1. monoclinic GaLaSe2 (C2): r²SCAN+rVV10 shifted to the HSE06 gap theoretical absorption onset relative to the band gap 1.15 eV, photon energy hν at the 10 per micron onset of direct absorption 1.82 eV, direct absorption coefficient at 589 nm 20 per μm, maximum theoretical PV efficiency for a 0.5-micrometer-thick absorber (direct absorption only) 4.4 %
2. monoclinic Sn2Sr3As4 (P21/c): r²SCAN+rVV10 shifted to the HSE06 gap theoretical absorption onset relative to the band gap 0.45 eV, photon energy hν at the 10 per micron onset of direct absorption 1.95 eV, direct absorption coefficient at 589 nm 18 per μm, maximum theoretical PV efficiency for a 0.5-micrometer-thick absorber (direct absorption only) 21.0 %
3. tetragonal ordered Rb0.5Na0.5TlBr4 (I-4): r²SCAN+rVV10 shifted to the HSE06 gap theoretical absorption onset relative to the band gap 0.03 eV, photon energy hν at the 10 per micron onset of direct absorption 3.07 eV, direct absorption coefficient at 589 nm 0.00 per μm, maximum theoretical PV efficiency for a 0.5-micrometer-thick absorber (direct absorption only) 10.3 %
4. hexagonal ordered PbI1.5Br0.5 (P63mc): r²SCAN shifted to the HSE06 gap with spin–orbit coupling theoretical absorption onset relative to the band gap 0.07 eV, photon energy hν at the 10 per micron onset of direct absorption 2.81 eV, direct absorption coefficient at 589 nm 0.00 per μm, maximum theoretical PV efficiency for a 0.5-micrometer-thick absorber (direct absorption only) 17.3 %